Calculated properties

1. CoAuCuSn3 (P-3m1, trigonal): MACE-MPA-0 (machine-learned potential) modulus of rigidity (Hill average) 31.06 GPa, Young's modulus (Voigt–Reuss–Hill average) 83.23 GPa, C11 120.6 GPa, C12 73.96 GPa, C13 61.01 GPa, C33 147.9 GPa
2. BeHg2SSe2 (Cmc21): r²SCAN modulus of rigidity (Hill average) 23.20 GPa, Young's modulus (Voigt–Reuss–Hill average) 61.88 GPa, ν_VRH 0.334, longitudinal acoustic velocity (polycrystalline average) 3.620 km/s, v_t (polycrystal) 1.809 km/s